CsTlGeBr4 in I4mm
functional: r2SCAN
r2SCAN-calculated gap in the absence of spin-orbit effects: 1.29 eV

La2PtAl6 in P-3m1
functional: r2SCAN
average QTAIM atomic volume of La: 23.0 Å3
average QTAIM atomic volume of Pt: 34.5 Å3
average QTAIM atomic volume of Al: 17.5 Å3

C10H17NO6 in P2_1
functional: r2SCAN+rVV10 shifted to the HSE06 gap
refractive index n at 29° from [100] (λ = 589 nm): 1.59
refractive index along the b axis at 589 nm: 1.61
refractive index at 589 nm at 39° to the c axis: 1.63

La8Sn2Si in C2/m
functional: r2SCAN
principal EFG component Vzz at the Sn site: -5.79 ×10²¹ V/m²
asymmetry parameter of the electric field gradient at Sn: 0.71
principal EFG component Vzz at the Si site: 0.91 ×10²¹ V/m²
asymmetry parameter of the electric field gradient at Si: 0.17